DFT results

[r2SCAN-D4//ωB97X-D3(BJ)] gaseous MgCp2(OH2), name: aquabis(cyclopentadienyl)magnesium (remark: not checked against measurements): vertical ionisation energy (VIE) = 7.19 eV, IE_ad = 6.98 eV
[ωB97M-V//ωB97X-D3(BJ)] gaseous MoO2Cl2(thf), name: dichlorodioxo(tetrahydrofuran)molybdenum (remark: not checked against measurements): vertical ionisation energy (VIE) = 10.75 eV, adiabatic ionisation potential (AIP) for forming the cation as weakly bound fragments = 9.38 eV, E(neutral) − E(anion) with both at the neutral equilibrium geometry = 1.36 eV, adiabatic electron affinity (anion is a weakly bound complex of fragments) = 2.54 eV, VDE (anion optimizes to a loose complex of fragments) = 3.54 eV
[ωB97M-V//ωB97X-D3(BJ)] gaseous CrO2(OEt)2, name: diethoxodioxochromium (remark: not checked against measurements; the double hybrid and the other functionals disagree): vertical ionisation energy (VIE) = 10.36 eV, E(neutral) − E(anion) with both at the neutral equilibrium geometry = 2.03 eV, EA_ad = 2.83 eV, anion vertical electron detachment energy (VEDE) = 3.66 eV
[B2GP-PLYP-D3(BJ)//ωB97X-D3(BJ)] gaseous PH(NEtMe)2, name: bis(ethylmethylamino)phosphine (remark: not checked against measurements): vertical ionisation energy (VIE) = 7.80 eV, IE_ad = 7.10 eV